At the DFT (r2SCAN) level, MgZrNi [Cmcm] shows a quadrupole coupling size (Zr) of 14.2 MHz, a highest NQR line (Zr) of 4.05 MHz, a field gradient Vzz (Ni) of 5.21 ×10²¹ V/m², a field gradient's asymmetry (Ni) of 0.13, a quadrupole coupling size (Ni) of 20.4 MHz and a highest NQR line (Ni) of 10.2 MHz.

At the DFT (r2SCAN) level, Cu2NiSnS4 [P1] shows an elastic constant (C24) of -1.2 GPa, an elastic constant (C25) of -1.3 GPa, an elastic constant (C26) of 0.8 GPa, an elastic constant (C34) of -0.6 GPa, an elastic constant (C35) of -1.0 GPa and an elastic constant (C36) of 1.8 GPa.

At the DFT (r2SCAN) level, InAl2N3 [Cmc21] shows a shear modulus of 104 GPa, a Young's modulus of 262 GPa, a Poisson ratio of 0.27, a density of 4.92 g/cm³, a hydrostatic bulk modulus of 186 GPa and a universal anisotropy index of 0.04.

According to DFT (r2SCAN), MoAgZn2 [P4/mmm] has a mean interband ε2 from 800 to 2500 nm of 26.

At the DFT (r2SCAN) level, Y2Pd2Sn [Cmmm] shows a unscreened plasma energy of free electrons of 4.54 eV, a least unscreened plasma energy over polarisations of 3.14 eV, a lowest plasmon of 11.97 eV, a sunlight absorbed by an opaque piece of 44 %, a daylight through a 10 nm film of 31 % and a width of hyperbolic range of 0.00 eV.

According to DFT (r2SCAN), Ca5In4Ge [P4/mmm] has a plasma frequency of 5.37 eV, a rms Fermi velocity of 8.49 ×10⁵ m/s, a resistivity times mean free path of 15.0 ×10⁻¹⁶ Ω m², a lowest plasma frequency of 4.80 eV, a highest plasma frequency of 5.64 eV and a resistivity times mean free path along best axis of 13.4 ×10⁻¹⁶ Ω m².

According to DFT (r2SCAN), YFeAl4 [P21/m] has a mean Bader basin volume (Y) of 15.8 Å³, a mean Bader basin volume (Fe) of 27.3 Å³ and a mean Bader basin volume (Al) of 15.3 Å³.

At the DFT (r2SCAN) level, LaSeF [P63/mmc] shows a volume of 21.2 Å³/atom.

According to r²SCAN+rVV10, ZrBi [P4/nmm] has a mean Bader charge (Zr) of 1.18 e and a mean Bader charge (Bi) of -1.18 e.

According to r²SCAN+U, BiMg2CrO6 [Cmcm] has a volume of 13.2 Å³/atom.

At the DFT (r2SCAN) level, Ba2PdAu3In4 [P-4m2] shows a mean Bader charge (Ba) of 1.33 e, a mean Bader charge (Pd) of -0.74 e, a mean Bader charge (Au) of -1.11 e and a mean Bader charge (In) of 0.35 e.

At the r²SCAN + SOC level, LiCaCrF6 [P-31c] shows an orbital moments (spins along c, Cr) of -0.026 μB and an orbital moments (spins along [1 −1 0], Cr) of -0.026 μB.

According to r²SCAN+U, Ca2MnO4 [I4/mmm] has a field gradient Vzz (Ca) of -2.23 ×10²¹ V/m², a field gradient's asymmetry (Ca) of 0.00, a quadrupole coupling size (Ca) of 2.20 MHz, a highest NQR line (Ca) of 0.471 MHz, a field gradient Vzz (Mn) of -1.75 ×10²¹ V/m² and a field gradient's asymmetry (Mn) of 0.01.

According to DFT (r2SCAN), YCd3 [Cmcm] has a reflectance (450 nm) of 53 %, a reflectance (550 nm) of 58 %, a reflectance (633 nm) of 62 % and a reflectance (650 nm) of 63 %.

According to DFT (r2SCAN), Y6C2Te3S [C2/m] has a wavelength (dip in reflectance) of 430 nm and a reflectance (dip in reflectance) of 28 %.

According to r²SCAN+U, Ba2Ni(BO3)2 [C2/m] has a volume of 12.4 Å³/atom.